Crystal; Space group; Method; Remark; Result
Sn3MoF9; Cc; r²SCAN+U; -; "effective DOS Nv (T = 300 K) 4.5e+20 per cm³; ΔE to next VB (same spin) 0.00 eV; E_VBM − E_VBM(opposite spin) 0.62 eV"
Sr4Ca3Sn3N2; Cmmm; r2SCAN; -; "Sn 5s electron count per atom (filled states) 1.7; barycentre of the filled part of the Sn 5s band referenced to the Fermi energy -6.90 eV; Sn 5p electron count per atom (filled states) 3.8; barycentre of the filled part of the Sn 5p band referenced to the Fermi energy -1.51 eV; N 2p electron count per atom (filled states) 4.9; barycentre of the filled part of the N 2p band referenced to the Fermi energy -1.75 eV"
NdFe4B4; P4_2/n; r2SCAN; -; "shear elastic modulus 112 GPa; Young's modulus E 272 GPa; Poisson ratio 0.21; mass per unit volume 6.98 g/cm^3; hydrostatic bulk modulus 158 GPa; universal elastic anisotropy (AU) 0.25"
La8Ga2Al; Immm; r2SCAN; -; "450 nm reflectance 65 %; 550 nm reflectance 66 %; 633 nm reflectance 66 %; 650 nm reflectance 66 %"
BaMgSn; P4/nmm; r2SCAN; metallic, and in good metals electrons carry most of the heat; "bulk-to-shear modulus ratio 1.47; longitudinal speed of sound 3.67 km s⁻¹; shear sound velocity 2.19 km s⁻¹; mean acoustic wave velocity 2.42 km s⁻¹; Debye temperature 224 K; minimum lattice thermal conductivity 0.43 W/mK"
Cr4Ru; I4/m; r2SCAN; -; "ωp 2.35 eV; √⟨v_F²⟩ 2.24 ×10⁵ m/s; ρ0λ product 23.4 ×10⁻¹⁶ Ω m²; smallest principal plasma frequency 1.68 eV; highest plasma frequency ωp in any direction 3.31 eV; ρλ along the most favorable axis 11.8 ×10⁻¹⁶ Ω m²"
Li2Sr8B20O36(B2O5)(OH)2; P-1; r2SCAN; -; formation energy from the elements -2.8 eV atom⁻¹
Ba2FePtO6; R-3m; r²SCAN+U; -; "shortest Fe–O distance 1.93 Å; shortest Pt–O distance 1.97 Å; shortest Ba–O distance 2.81 Å"
NiRhSe6; P-1; r²SCAN shifted to the HSE06 gap; -; "RI at 589 nm (41° from the c axis) 3.45; n(589 nm) at 29° from the a axis 4.55; index of refraction at 589 nm along a principal axis tilted 35° from b 4.73"
Cu13As2; P-1; r2SCAN; -; "Cu 3d electron count per atom (filled states) 9.8; barycentre of the filled part of the Cu 3d band referenced to the Fermi energy -3.18 eV; As 4s electron count per atom (filled states) 1.8; barycentre of the filled part of the As 4s band referenced to the Fermi energy -11.50 eV; As 4p electron count per atom (filled states) 4.0; barycentre of the filled part of the As 4p band referenced to the Fermi energy -4.72 eV"
TlInNpCl6; P4_2nm; r²SCAN+U; -; "opposite-spin valence band edge below the VBM 0.31 eV; width of the fully spin-polarized energy window above the CBM 0.72 eV"
BaNi2Ga3; Cmcm; r2SCAN; -; "partial DOS of Ba 5d states at EF per eV and Ba atom 0.48; partial DOS of Ni 3d states at EF per eV and Ni atom 0.58; partial DOS of Ga 4s states at EF per eV and Ga atom 0.020; partial DOS of Ga 4p states at EF per eV and Ga atom 0.33"
Sr4TiRuO8; Cmmm; r2SCAN; -; maximum sphere-projected spin moment 1.09 μ_B
Ni2CuAl3; P4/mmm; r2SCAN; -; "mean atoms-in-molecules (AIM) basin volume for Ni 18.1 Å³; mean atoms-in-molecules (AIM) basin volume for Cu 17.3 Å³; mean atoms-in-molecules (AIM) basin volume for Al 6.3 Å³"
Sr4AlSn3; Pmm2; r2SCAN; -; "mean atoms-in-molecules (AIM) basin volume for Sr 22.9 Å³; mean atoms-in-molecules (AIM) basin volume for Al 39.7 Å³; mean atoms-in-molecules (AIM) basin volume for Sn 48.3 Å³"
BaSrCuGe2Si; Fmmm; r2SCAN; -; "Vzz at the Ge nucleus 5.42 ×10²¹ V/m²; electric field gradient asymmetry η at the germanium nucleus 0.15; abs(CQ) for Ge 25.7 MHz; highest NQR transition frequency for Ge 4.27 MHz; Vzz at the Si nucleus 2.57 ×10²¹ V/m²; electric field gradient asymmetry η at the silicon nucleus 0.46"
Gd3RhAl3Ge2; P-62m; r2SCAN; -; formation energy from the elements -0.9 eV atom⁻¹
Pd8Cu2Si; C2/m; r2SCAN; -; "CIE 1976 lightness 82; a* value 0.00; CIELAB b* 3; CIELAB chroma C* 3"
MnCoCuGa; F-43m; r2SCAN; -; "CIE 1976 lightness 78; a* value -8; CIELAB b* 22; CIELAB chroma C* 23"
Ag4TiS5; I4; HSE06; -; calculated E_gap 0.4 eV
Ag3Au3In; P6_3/m; r2SCAN; -; formation energy from the elements -0.1 eV atom⁻¹
La2PtZn3Ga4; P-4m2; r2SCAN; -; Fermi-level DOS including spin-orbit effects 0.38 per eV per atom
Na2LiRuF6; P2_1/c; r2SCAN; -; "distance to the convex hull 22 meV/atom; atomization energy per atom 4.14 eV atom⁻¹; mass per unit volume 3.92 g/cm^3"
Sr3SeO6; Cc; r2SCAN; -; effective mass of electrons 0.67 m_e